Computed values

Formula; Symmetry; Functional; Total magnetic moment per atom [μB per atom]
Cr2Ga3N3V4; No. 15; r2SCAN meta-GGA; 0.22
Co3Fe; No. 194; r2SCAN meta-GGA; 2.05
Fe6Si6Y; No. 191; r2SCAN meta-GGA; 0.00
Ti5Nb2; C2/c; r2SCAN meta-GGA; 0.00
C12H12CuN2O7S; No. 2; r²SCAN+rVV10; 0.00
IrPd4Pt4; I4/mmm; r2SCAN meta-GGA; 0.44
GeSe4Yb2; No. 11; r²SCAN+rVV10; 0.01
Na3Np2PaTe6; No. 12; r²SCAN+rVV10; 0.83